{"compound": "CsMgAgS2", "space_group": "Cmme", "method": "r2SCAN", "onset of strong absorption (10 per μm) [eV]": 3.806, "reflectance at 589 nm [%]": 14.55, "refractive index at 589 nm": 2.233, "extinction coefficient at 589 nm": 0.000, "refractive index at 193 nm": 1.759, "extinction coefficient at 193 nm": 1.360}
{"compound": "Ga4N2AsSb", "space_group": "P-4m2", "method": "PBEsol", "remark": "doubtful", "density of states within about 0.4 eV of the Fermi level [states/eV per atom]": 0.208}
{"compound": "SnGeSTe", "space_group": "Pm", "system": "ultrathin sheet, 2 layers", "method": "r²SCAN+rVV10", "mean electron mass [m_e]": 0.19}
{"compound": "vanadium dioxide (VO2)", "system": "slab model of the (110) surface, about 13 Å thick", "method": "r2SCAN", "density of states within about 0.2 eV of the Fermi level [states/eV per atom]": 0.267, "spin polarisation near the Fermi level [%]": 100, "largest spin moment on one atom [μB]": 1.086}